First-principles data

An O atom (bonded to 2 Ga and 1 Zn; 2.88 Å from the defect) at interstitial H (charge -1; as H on metal; nearest metals Zn at 1.6 Å, In at 2.1 Å, Ga at 2.4 Å, Ga at 3.1 Å and Ga at 3.2 Å) in amorphous mixed oxide of indium, gallium and zinc in the atomic proportions 1:3:2 was studied in LAK on r2SCAN geometries (remark: such values missed their lab check; a learned potential made the glass; usually not the lowest form at this charge; includes a lasting rearrangement of the glass), where its quadrupole coupling C_Q of ¹⁷O equals 4.86 MHz. Within transition-state theory on r2SCAN+rVV10, trimethoxy(propyl)silane adsorbed on amorphous SiO2 with 4.1×10¹⁴ OH/cm² (1.45 nm² cell) (remark: not checked against measurements; one patch of a glass that a learned potential made; the slab has a lower form) is found to have a Arrhenius activation energy of molecular desorption (250 °C) of 1.31 eV, a log10 of the prefactor of molecular desorption in s⁻¹ (250 °C) of 20.5, a log10 of the rate constant of molecular desorption in s⁻¹ (150 °C) of 4.8, a log10 of the rate constant of molecular desorption in s⁻¹ (250 °C) of 7.8, a log10 of the rate constant of molecular desorption in s⁻¹ (350 °C) of 9.9 and a log10 of the rate constant of molecular desorption in s⁻¹ (450 °C) of 11.3.